First-principles data

* Ni3Cu4 in I4/mmm, at 16 GPa: DFT (r2SCAN) density of states within about 0.2 eV of the Fermi level 0.718 states/eV per atom, spin polarisation near the Fermi level -40.35 %, largest spin moment on one atom 0.508 μB
* WTaS4 in P-6m2, on the lattice of WReS4: rev-vdW-DF2 density of states within about 0.2 eV of the Fermi level 0.389 states/eV per atom
* TiCu in P-6m2: BLYP density of states within about 0.2 eV of the Fermi level 1.201 states/eV per atom, mean Fermi velocity 2.663 10⁵ m/s
* B2 AlNi in Pm-3m, on the lattice of AlCu: DFT (r2SCAN) density of states within about 0.2 eV of the Fermi level 0.441 states/eV per atom, mean Fermi velocity 7.134 10⁵ m/s, largest spin moment on one atom 0.000 μB
* Cr4AlSnC2 in P-6m2, -2.4% biaxial strain in the (0001) plane: PBE+D2 density of states within about 0.2 eV of the Fermi level 0.870 states/eV per atom, spin polarisation near the Fermi level -8.29 %, largest spin moment on one atom 0.377 μB
* fluorite-type NiSi2, -0.75% uniaxial strain along [110]: DFT (PBEsol) density of states within about 0.2 eV of the Fermi level 0.298 states/eV per atom, mean Fermi velocity 6.550 10⁵ m/s, energy relative to the unstrained cell 0.341 meV/atom, uniaxial stress, positive in tension -1.130 GPa
* SnHgSe2 in R-3m: DFT (PBE) density of states within about 0.2 eV of the Fermi level 0.372 states/eV per atom, mean Fermi velocity 6.323 10⁵ m/s
* VMoSeTe3, 2D sheet: DFT-LDA density of states within about 0.2 eV of the Fermi level 0.835 states/eV per atom, largest spin moment on one atom 0.000 μB
* Pd2Ni2AuIn5 in Pm, +2% biaxial strain in the (001) plane, other dimensions held: DFT (PBE) (remark: doubtful) density of states within about 0.2 eV of the Fermi level 0.423 states/eV per atom
* NbOSe in Cmmm: AM05 density of states within about 0.2 eV of the Fermi level 0.540 states/eV per atom
* CrTaSe4, 2D sheet, +1.6% uniaxial strain along a shortest lattice vector: DFT (PBEsol) density of states within about 0.2 eV of the Fermi level 0.400 states/eV per atom, spin polarisation near the Fermi level 13.52 %, largest spin moment on one atom 2.527 μB, energy relative to the unstrained cell 1.685 meV/atom, uniaxial stress, positive in tension 1.037 N/m
* Nb2TiN3 in I4/mmm, on the lattice of Hf2TiN3: DFT (PBEsol) density of states within about 0.2 eV of the Fermi level 0.503 states/eV per atom, Drude plasma energy (mean over directions) 8.471 eV, Drude plasma energy (in the basal plane) 9.068 eV, Drude plasma energy (along c) 7.128 eV, resistivity times mean free path, ρλ (mean over directions) 5.416 10⁻¹⁶ Ω m², resistivity times mean free path, ρλ (in the basal plane) 4.820 10⁻¹⁶ Ω m²